DFT results

compound  system  functional  remark  result
substitutional fluorine impurity (F_O) in an amorphous oxide of Ga and Zn in the atomic ratio 2:1  O site, d(Ga–O) = 1.89, 1.93, 1.96 Å in the defect-free cell  HSE06  a learned potential made the glass; not checked against measurements; one site in one model; one of its charges may have a lower form; includes a lasting rearrangement of the glass  E_CBM - E(+/-) -0.05 eV
interstitial boron at the metastable variant of the coincidence interface of θ-phase CuAl₂(001) with Al termination and TaN(0001) with the WC structure and N termination  Γ = 1/1.08 atoms/nm², 3:15 interface supercell, twisted by 15°, TaN lattice strained 0.1% and -3.7%  r2SCAN  not checked against measurements; an idealized interface, with no sites tried inside the TaN; the clean interface may be only metastable; a lower structure may exist  segregation energy of the most favorable segregation site, with respect to an interstitial site in bulk CuAl₂ (negative for binding) -0.51 eV
aqueous oxidation of the Si-Ge bond of SiH2-Ge on an edge of a ten-atom cage cut from silicon and capped with H, as on a (100) face, with Si elsewhere (a cluster model of SiGe) by HO2⁻  extra explicit H2O: 3, etchant: 1 mol/L, reaction type: multistep oxidation  PBE0-D3(BJ)/SMD//B3LYP-D4  this method missed its lab check; ωB97M-V's barriers for Ge and SiGe are far above those from measured etch rates  largest free energy barrier at 25 °C measured from the reactants or any preceding minimum 47.0 kJ mol⁻¹; common logarithm of the transition-state theory (TST) rate per bond per second in 1 molar etchant at 25 °C 4.6
dissociation of SiH₃N(C(CH₃)(NCH₃))(CH₃)* into SiH₂N(C(CH₃)(NCH₃))(CH₃)* and H* on Co/Si-terminated CoSi₂(110)  -  harmonic transition-state theory on optB88-vdW//rev-vdW-DF2  the same calculation in rev-vdW-DF2 missed its lab check on barriers; it probably has a faster way to split  base-10 logarithm of the forward reaction rate constant in s⁻¹ at 200 °C 10.1; base-10 logarithm of the forward reaction rate constant in s⁻¹ at 300 °C 10.6; base-10 logarithm of the forward reaction rate constant in s⁻¹ at 400 °C 10.9; log10 of the backward rate constant in site⁻¹ s⁻¹ at 300 °C and unit coverages -0.3; log10 of the reactive uptake coefficient per gas-surface collision at T = 300 °C -0.5